First-principles data

[DFT (r2SCAN)] SrMnF6 in R-3m, Cl-on-F substitution, on 1 of 24 sublattice sites: length of lattice vector a = 7.356 Å, c-axis lattice parameter = 6.850 Å, mean distance between the dopant and the closest atom = 2.168 Å, change in cell volume per atom = 5.040 %
[DFT (r2SCAN)] MnAl5 in P21/m, Pb-on-Al substitution (site 4 of 4), on 1 of 30 sublattice sites: length of lattice vector a = 3.193 Å, lattice parameter b = 8.370 Å, c-axis lattice parameter = 6.972 Å, average of the 2 shortest interatomic distances from the doping site = 2.679 Å, change in cell volume per atom = 2.458 %